Relaxed structures from a DFT study of the aqueous cleavage of the Si-O bond of Si(OH)F2-OSi(OH)3 (a cluster model of SiO2) by HF with HCl; 3 further explicit waters, its parts already together

They can include metastable forms and fragments. Learned potentials proposed many of the starting structures.

The reactants' complex (1 Cl, 3 F, 12 H, 8 O and 2 Si atoms, singlet), relaxed in B3LYP-D4 in a continuum of water:
26
pbc="F F F"
O -2.002 0.178 0.029
Si -1.27 -0.406 -1.309
O -2.428 -1.184 -2.141
O -0.509 0.762 -2.165
O -0.089 -1.422 -0.862
Si 1.295 -2.177 -0.614
O 2.066 -1.768 0.722
F 2.262 -1.962 -1.867
F 1.008 -3.75 -0.626
F 0.887 -0.277 2.446
Cl -1.614 3.042 0.785
O -1.422 -0.903 2.326
O 1.965 1.392 -1.085
O 1.114 1.917 1.244
H -1.916 1.157 0.248
H -2.191 -1.702 -2.926
H -1.017 1.464 -2.602
H 1.631 -1.203 1.424
H -1.739 -0.507 1.447
H 0.188 2.312 1.119
H -1.941 -0.494 3.042
H -0.386 -0.62 2.432
H 2.447 2.129 -1.492
H 1.149 1.272 -1.622
H 1.491 1.713 0.297
H 1.017 1.038 1.75

The products' complex (1 Cl, 3 F, 12 H, 8 O and 2 Si atoms, singlet), relaxed in B3LYP-D4 in a continuum of water:
26
pbc="F F F"
O 2.362 1.698 -0.962
Si 1.324 0.741 -1.77
O 1.578 0.851 -3.375
O -0.19 1.293 -1.362
O 1.485 -0.844 -1.444
Si -1.617 -2.261 -0.685
O -1.135 -1.685 0.712
F -0.697 -3.417 -1.259
F -3.081 -2.85 -0.533
F -1.721 -1.161 -1.833
Cl 2.008 1.612 2.161
O -0.722 2.176 1.047
O -2.352 0.495 1.97
O 1.344 -1.292 1.26
H 2.324 1.725 0.024
H 1.387 1.685 -3.828
H -0.957 0.79 -1.681
H -0.16 -1.541 0.973
H 1.571 -0.423 1.678
H -2.333 0.429 2.938
H -0.571 1.885 0.09
H 1.585 -1.101 -0.498
H -1.404 1.498 1.468
H -2.004 -0.361 1.636
H 1.809 -1.977 1.766
H 0.167 2.035 1.508

An intermediate (1 Cl, 3 F, 12 H, 8 O and 2 Si atoms, singlet), relaxed in B3LYP-D4 in a continuum of water:
26
pbc="F F F"
O 1.048 0.132 2.474
Si 0.967 1.316 1.364
O 2.012 1.117 0.102
O 1.384 2.722 2.073
O -0.476 1.333 0.642
Si -2.103 1.299 0.631
O -2.085 -0.414 -0.164
F -2.888 0.567 1.846
F -2.856 1.757 -0.729
F -2.321 2.795 1.321
Cl -0.595 -2.351 1.621
O -0.961 -0.333 -2.59
O 1.467 -2.855 -0.64
O 1.527 -0.622 -1.803
H 0.571 -0.712 2.272
H 2.966 1.195 0.261
H 1.047 2.928 2.958
H -1.612 -1.112 0.381
H 0.589 -0.471 -2.144
H -1.162 0.507 -3.037
H 0.841 -2.759 0.121
H -1.24 -1.031 -3.206
H 2.322 -3.096 -0.247
H -1.693 -0.439 -1.083
H 1.72 0.078 -1.104
H 1.531 -1.551 -1.319

An intermediate (1 Cl, 3 F, 12 H, 8 O and 2 Si atoms, singlet), relaxed in B3LYP-D4 in a continuum of water:
26
pbc="F F F"
O -2.069 0.595 0.1
Si -1.73 -0.831 -0.655
O -3.058 -1.709 -0.988
O -1.046 -0.438 -2.09
O -0.734 -1.574 0.358
Si 0.799 -2.024 0.773
O 2.125 -1.117 0.286
F 0.967 -3.051 -0.559
F 0.946 -3.297 1.78
F 0.729 -1.005 2.181
Cl 1.07 3.332 1.837
O -0.755 1.08 2.294
O 2.206 1.433 -0.188
O 0.793 1.605 -2.271
H -2.703 1.227 -0.272
H -3.547 -2.144 -0.273
H -0.92 -1.117 -2.771
H 2.549 -1.456 -0.519
H -0.169 0.263 2.33
H 0.302 2.441 -2.314
H -1.322 0.976 1.46
H -0.136 1.888 2.154
H 2.16 0.462 0.107
H 1.829 2.034 0.531
H 0.107 0.896 -2.251
H 1.605 1.528 -1.041

An intermediate (1 Cl, 3 F, 12 H, 8 O and 2 Si atoms, singlet), relaxed in B3LYP-D4 in a continuum of water:
26
pbc="F F F"
O -1.214 -0.142 -2.167
Si -0.57 1.065 -1.314
O -1.328 2.453 -1.684
O 1.037 1.285 -1.531
O -0.639 0.75 0.329
Si -2.033 0.099 1.355
O -1.194 -1.331 1.438
F -3.011 0.487 0.118
F -1.713 1.272 2.424
F -3.311 -0.475 2.253
Cl 0.07 -2.893 -2.39
O 1.293 1.172 1.777
O 0.981 -2.205 0.324
O 2.69 -0.307 0.005
H -0.789 -1.041 -2.221
H -2.288 2.457 -1.818
H 1.362 1.626 -2.379
H 0.24 0.983 0.952
H -1.611 -2.033 1.964
H 2.038 0.713 1.321
H 1.535 2.112 1.82
H 0.688 -2.481 -0.617
H 1.688 -1.472 0.215
H 0.162 -1.816 0.782
H 3.603 -0.525 -0.239
H 2.314 0.247 -0.718
